Calculated properties

Within rev-vdW-DF2, the band of the Si-O stretch of O bonded to Mo and Si (mixed with the symmetric Mo-O stretch of O bonded to Mo and Si; the higher in wavenumber of 2 such; one mode per cell) at the reacting site before the step O-H* + (O)2MoCl3* → (O)3MoCl2* + HCl (earlier: MoCl5 binds at O-H and loses Cl as HCl, then the grafted group loses Cl as HCl to another O-H) on amorphous SiO2 surface with 4.1 OH groups per nm² (simulation cell of 1.5 nm²) (remark: not checked against measurements; one small patch, and a learned potential made the glass) is found to have an IR intensity per cell with the field normal to the surface of 250 km/mol.

Within r2SCAN+rVV10, the band of the rock of CH3 bonded to three Ru (the lower in wavenumber of 2 such; one mode per cell) at the reacting site after the step AlMe3 → AlMe2* + Me* on ruthenium(0001) carrying a quarter monolayer of oxygen in hcp hollows, (2×2) (simulation cell of 1.0 nm²) (remark: not checked against measurements; the product may have lower forms) is found to have an IR intensity per cell with the field normal to the surface of 0.0 km/mol.

Within r2SCAN+rVV10, the band of the antisymmetric deformation of CH3 bonded to Si (6 modes per cell) at the reacting site before the step SiMe3* → SiMe2* + Me* (earlier: SiMe3(NMe2) dissociates at its bond to NMe2) on pristine Ir(111) (simulation cell of 1.0 nm²) (remark: not checked against measurements) is found to have an IR intensity per cell with the field normal to the surface of 1.3 km/mol.

The band of the Si-H stretch of SiH bonded to three Si (one mode per cell) beside the reacting site before the step H2O(g) → OH* + H* (at two bonded surface atoms (bare Si and bare Si)) on otherwise H-saturated Si(110) surface (simulation cell of 1.3 nm²) was studied in PBEsol (remark: not checked against measurements; rough, from few k-points), where its sum of the two in-plane components of the infrared intensity per cell equals 83 km/mol.

Within PBEsol, the band of the Si-N stretch of NH bonded to Hf and Si (mixed with the Si-N stretch of NH2 bonded to Si; one mode per cell) at the reacting site after the step N-H* + HfCl4 → N-HfCl3* + HCl on β-Si3N4(10-10) (NH2: 4.5 nm⁻², NH: 4.5 nm⁻²) (simulation cell of 1.3 nm²) (remark: not checked against measurements; the product may have lower forms) is found to have an IR intensity per cell with the field normal to the surface of 130 km/mol.

Within PBEsol, the band of the O-H stretch of hydrogen-bonded OH bonded to two Al (2 modes per cell) at the reacting site before the step O-H* + (O)2MoF4* → (O)3MoF3* + HF (earlier: MoF6 binds at O-H and loses F as HF, then the grafted group loses F as HF to another O-H) on hydroxylated α-Al2O3(0001) surface with 15.3 bridging OH groups per nm² (simulation cell of 1.4 nm²) (remark: not checked against measurements; rough, from few k-points) is found to have a sum of the two in-plane components of the infrared intensity per cell of 1000 km/mol.

Within PBEsol, the band of the torsion of OH bonded to Hf (mixed with the Hf-O stretch of OH bonded to Hf; motion of the slab's own bonds; 2 modes per cell) at the reacting site before the step O-H* + MoF6 → O-MoF5* + HF on hydroxylated monoclinic HfO2(-111), with 2.3 terminal OH and 2.3 bridging OH per nm² (1.3 nm² cell) (remark: not checked against measurements; other bonds also changed, which the equation doesn't show; less sure, as it couples to atoms that were held) is found to have an IR intensity per cell with the field normal to the surface of 49 km/mol.

The band of the skeletal bend at N bonded to two C and Ge (mixed with the Ge-N stretch of N bonded to two C and Ge; skeletal bend at Ge bonded to three Ge and N; one mode per cell) at the reacting site after the step Hf(NMe2)4 → Hf(NMe2)3* + NMe2* on clean germanium (100) surface with p(2×2) dimer buckling (simulation cell of 1.3 nm²) was studied in r2SCAN+rVV10 (remark: not checked against measurements; the product may have lower forms), where its IR intensity per cell with the field normal to the surface equals 1.5 km/mol.

Within rev-vdW-DF2, the band of the W-O stretch of O bonded to Hf and W (one mode per cell) at the reacting site after the step HfCl4 → HfCl3* + Cl* on clean monoclinic WO3(001) surface (simulation cell of 1.1 nm²) (remark: not checked against measurements; the product may have lower forms) is found to have an IR intensity per cell with the field normal to the surface of 81 km/mol.

The band of the bend of CH bonded to two C and two Mo (mixed with the bend of CH bonded to two C and Mo; the 2nd highest in wavenumber of 5 such; 2 modes per cell) at the reacting site after the step C5H5* → C5H4* + H* (earlier: Cp is adsorbed alone) on bare Mo(110) (1.1 nm² cell) was studied in r2SCAN+rVV10 (remark: not checked against measurements; the product may have lower forms), where its IR intensity per cell with the field normal to the surface equals 0.8 km/mol.

The band of the Sn-O stretch of O bonded to Ga, In and Sn (mixed with the In-O stretch of O bonded to Ga, In and Sn; Ga-O stretch of O bonded to Ga, In and Sn; one mode per cell) at the reacting site after the step O-SnMe3* + H2O → O-SnMe2(OH)* + CH4 (earlier: SnMe4 binds at O-H and loses Me as CH4) on amorphous InGaZnO4 with 6.9 OH per nm² (1.2 nm² cell) was studied in rev-vdW-DF2 (remark: not checked against measurements; one small patch, and a learned potential made the glass; the product may have lower forms), where its IR intensity per cell with the field normal to the surface equals 2.1 km/mol.

Within r2SCAN+rVV10, the band of the antisymmetric C-H stretch of CH2 bonded to C and Rh (one mode per cell) at the reacting site after the step ZnEt2 → ZnEt* + Et* on bare Rh(111) (1.0 nm² cell) (remark: not checked against measurements; the product may have lower forms) is found to have an IR intensity per cell with the field normal to the surface of 0.1 km/mol.

Within PBEsol, the band of the antisymmetric deformation of CH3 bonded to N (mixed with the umbrella of CH3 bonded to N; 17 modes per cell) at the reacting site after the step Hf(NMe2)4 → Hf(NMe2)3* + NMe2* on bare (10-10) surface of GaN (simulation cell of 1.0 nm²) (remark: not checked against measurements; the product may have lower forms; rough, from few k-points) is found to have a sum of the two in-plane components of the infrared intensity per cell of 240 km/mol.